Calculated properties

Crystal, Functional, Remark, Result
AlAs (100) (F4̄3m)/MgF₂ (100) (P4₂/mnm), r2SCAN+rVV10 with HSE06 band edges, -, valence offset (film less substrate) 6.18 eV; conduction offset (film less substrate) -1.47 eV
Lu₂Sn₂O₇ (110) (Fd3̄m)/GdGaO₃ (100) (Pnma), r2SCAN+rVV10 with HSE06 band edges, 4f levels left out, valence offset (film less substrate) 0.37 eV; conduction offset (film less substrate) -1.00 eV
Cmce Ga(100) on Pnma GeS(100), r2SCAN+rVV10 with HSE06 band edges, this method failed a lab check: a barrier's change between two metals on one substrate, electron barrier 0.78 eV; hole barrier 0.91 eV
NbB₂ (101̄1) (P6/mmm) with a Mo (110) (Im3̄m) overlayer, r2SCAN+rVV10, -, work of separation 4.54 J/m²; shortest distance across 2.33 Å; contact potential 0.43 eV
CoSi₂(001) on Si₀.₅Ge₀.₅(001), HSE, an idealized interface; the same calculation in r2SCAN failed its lab check, electron barrier 0.59 eV; hole barrier 0.34 eV
HfO₂ (001) (P4₂/nmc) with a MoSi₂ (001) (I4/mmm) overlayer, r2SCAN+rVV10, -, shortest distance across 1.71 Å; interface dipole 0.41 eV
ZrGe₂ (010) (Cmcm) on an YOF (0001) (R3̄m) substrate, r2SCAN+rVV10 with HSE06 band edges, this method failed a lab check: a barrier's change between two metals on one substrate, electron barrier 1.82 eV; hole barrier 4.84 eV
single-layer HfS₂ with a BaF₂ (110) (Fm3̄m) overlayer, r2SCAN+rVV10, an idealized interface; this method failed its lab check, inverse interface capacitance with relaxed ions 6.8 m²/F; added equivalent oxide thickness with relaxed ions 2.3 Å